Calculated properties

We ran WC on trigonal Li2Ta2SeTe3 (space group P3m1) (under 1 GPa pressure) and found that its hole mass (harmonic mean over directions) is 0.797 m_e.

When tetragonal Mg2GeO4 (space group I-42d) is calculated with LDA, the computed smallest direct gap is 3.260 eV. Measurements on Mg2GeO4 (spinel, Fd-3m) find an optical gap of 5.1 eV (film, spectroscopic ellipsometry).

When cubic Cr4PdAlS8 (space group F-43m) (UUDD spin arrangement) is calculated with GGA-PBEsol, the net moment is 0.00 μB per atom.

We ran TASK on rhombohedral CsIF6 (space group R-3m) and found that its median energy of the optical transitions is 9.864 eV.

When monoclinic Li2Ga2Se3Te (space group C2) (same cell size and shape as Li2Ga2S3Te) is calculated with GGA-PBEsol, the bulk modulus is 58 GPa.

We ran LDA on trigonal AgAlS2 (space group P3m1) (+3% shear deformation between [1-100] and [0001]) and found that its hole mass (harmonic mean over directions) is 0.683 m_e, its energy relative to the unstrained cell is 1.018 meV/atom and its shear stress is 0.633 GPa.

When TaNb9 (space group P4/mmm) (+1% biaxial strain in the (001) plane) is calculated with GFN1-xTB (tight binding), the energy relative to the unstrained cell is 2.009 meV/atom and the mean in-plane stress, positive in tension is 1.436 GPa.

We ran WC on rhombohedral TiSn3S7Se (space group R3m) (uniaxial strain ε = -1% along [0001]) and found that its computed smallest direct gap is 0.435 eV.